Computed values

Within optB88-vdW, trigonal TiMo3Se2Te6 (space group P3m1) (uniaxially strained by +1% along [1-100]) is found to have a D(E) averaged from about 0.4 eV below to about 0.4 eV above E_F of 0.314 states/eV per atom.

WAlO4 (space group P21/c) was studied in PBEsol, where its D(E) averaged from about 0.4 eV below to about 0.4 eV above E_F equals 0.462 states/eV per atom.

Within N12, monoclinic Al3GaN2AsP (space group Cm) is found to have a D(E) averaged from about 0.4 eV below to about 0.4 eV above E_F of 0.158 states/eV per atom and an energy relative to the composition-weighted average of Al3GaN2As2 and Al3GaN2P2 in their Cmm2 forms of 6.756 meV/atom.

Ti3SiN2 (space group P63/mmc) was studied in r2SCAN+SOC, where its D(E) averaged from about 0.4 eV below to about 0.4 eV above E_F equals 0.378 states/eV per atom.

SnPbGe3Si3 (space group Pm) was studied in r2SCAN+SOC, where its D(E) averaged from about 0.4 eV below to about 0.4 eV above E_F equals 0.063 states/eV per atom and its energy relative to the composition-weighted average of Sn2Ge3Si3 and Pb2Ge3Si3 in their Pm forms equals -0.351 meV/atom.

monoclinic Ti2Pd3 (space group C2/m) was studied in r2SCAN, where its D(E) averaged from about 0.4 eV below to about 0.4 eV above E_F equals 0.891 states/eV per atom and its highest Γ-point phonon frequency of the simulation cell equals 263.9 cm^-1.

monoclinic SrCa3Pt4Ga2 (space group C2) was studied in r2SCAN, where its D(E) averaged from about 0.4 eV below to about 0.4 eV above E_F equals 0.404 states/eV per atom, its highest Γ-point phonon frequency of the simulation cell equals 226.1 cm^-1 and its energy relative to the composition-weighted average of Ca2Pt2Ga and Sr2Pt2Ga in their Immm forms equals 8.652 meV/atom.

Within HSE06, rhombohedral LiMg3Ge8 (space group R-3m) is found to have a D(E) averaged from about 0.4 eV below to about 0.4 eV above E_F of 0.129 states/eV per atom.

monoclinic ditin trisulfide (Sn2S3) (space group C2/m) was studied in rVV10, where its D(E) averaged from about 0.4 eV below to about 0.4 eV above E_F equals 0.434 states/eV per atom and its highest Γ-point phonon frequency of the simulation cell equals 268.7 cm^-1.

monoclinic LaThSe4Cl4 (space group C2) was studied in rVV10, where its D(E) averaged from about 0.4 eV below to about 0.4 eV above E_F equals 0.137 states/eV per atom, its arithmetic mean of the Voigt and Reuss shear moduli equals 9.71 GPa, its E_VRH equals 25.60 GPa, its highest Γ-point phonon frequency of the simulation cell equals 285.0 cm^-1 and its ν_H equals 0.318.

monoclinic Hf3NbPd8 (space group C2/m) (constrained to the NbV3Pd8 lattice) was studied in r2SCAN, where its D(E) averaged from about 0.4 eV below to about 0.4 eV above E_F equals 0.515 states/eV per atom.

tetragonal La2W4SiGe3C2 (space group I4mm) was studied in r2SCAN, where its D(E) averaged from about 0.4 eV below to about 0.4 eV above E_F equals 0.404 states/eV per atom.

Within optB88-vdW, Zr4Al (space group I4/m) is found to have a D(E) averaged from about 0.4 eV below to about 0.4 eV above E_F of 1.174 states/eV per atom.

Within HSE06, orthorhombic BaMgAu2Sn (space group F222) is found to have a D(E) averaged from about 0.4 eV below to about 0.4 eV above E_F of 0.391 states/eV per atom.

Within r2SCAN+D3(BJ)-ATM, monoclinic CaMgScWO6 (space group Cm) is found to have a D(E) averaged from about 0.4 eV below to about 0.4 eV above E_F of 0.424 states/eV per atom and an energy relative to the composition-weighted average of Ca2ScWO6 and Mg2ScWO6 in their C2/m forms of 16.61 meV/atom.

Sb2GaP3 (space group R3) (on the lattice of In2GaP3) was studied in WC, where its D(E) averaged from about 0.4 eV below to about 0.4 eV above E_F equals 0.430 states/eV per atom.

Within optB88-vdW, orthorhombic LaNiPdAs2 (space group F222) is found to have a D(E) averaged from about 0.4 eV below to about 0.4 eV above E_F of 0.482 states/eV per atom.

Within HSE06, orthorhombic Ce2Co2Si5Ge (space group Amm2) is found to have a D(E) averaged from about 0.4 eV below to about 0.4 eV above E_F of 0.443 states/eV per atom and an energy relative to the composition-weighted average of CeCoGe3 and CeCoSi3 in their I4mm forms of 1.416 meV/atom.

Within vdW-DF3-opt1, orthorhombic Sr4ZnCd (space group Cmmm) is found to have a D(E) averaged from about 0.4 eV below to about 0.4 eV above E_F of 0.858 states/eV per atom.

Within PBEsol, orthorhombic Sc6Li2CdGa3 (space group Immm) is found to have a D(E) averaged from about 0.4 eV below to about 0.4 eV above E_F of 0.776 states/eV per atom, an arithmetic mean of the Voigt and Reuss shear moduli of 44.14 GPa, an E_VRH of 109.6 GPa, a highest Γ-point phonon frequency of the simulation cell of 370.4 cm^-1, an energy relative to the composition-weighted average of Sc2CdGa and Sc2LiGa in their Fm-3m forms of -7.797 meV/atom and a ν_H of 0.241.

triclinic Cu3Ag3O2 (space group P1) was studied in r2SCAN, where its D(E) averaged from about 0.4 eV below to about 0.4 eV above E_F equals 0.259 states/eV per atom, its highest Γ-point phonon frequency of the simulation cell equals 474.9 cm^-1 and its energy relative to the composition-weighted average of Ag3O and Cu3O in their P-31m forms equals 25.80 meV/atom.

VAu (space group P4/mmm) was studied in mBEEF, where its D(E) averaged from about 0.4 eV below to about 0.4 eV above E_F equals 1.089 states/eV per atom.

Within LDA, orthorhombic Zr2Nb (space group Cmcm) is found to have a D(E) averaged from about 0.4 eV below to about 0.4 eV above E_F of 1.441 states/eV per atom.

Within r2SCAN, V4ZrS5Se5 (space group P3m1) is found to have a D(E) averaged from about 0.4 eV below to about 0.4 eV above E_F of 0.525 states/eV per atom, a spin polarization around the Fermi energy of 80.62 % and a largest on-site spin moment of 1.270 μB.